Simulation summary

TlSbF6 (R-3)
functional: HSE
calculated VBM–CBM gap: 5.5 eV

sodium orthovanadate (P-43n, #218)
functional: GGA-PBE
magnetic moment per atom: 0.0 Bohr magnetons per atom